First-principles data

When Sb dissolved in Ag at 370°C under −0.5 GPa is calculated with PBEsol barriers and modes in the five-frequency model (remark: positive pressure is hydrostatic tension), the log10 solute diff. coeff. (cm2/s) is -14.51.
We ran PBEsol barriers and modes in the five-frequency model on In dissolved in Ag at 505°C under −1.5 GPa (remark: positive pressure is hydrostatic tension) and found that its log10 solute diff. coeff. (cm2/s) is -13.43.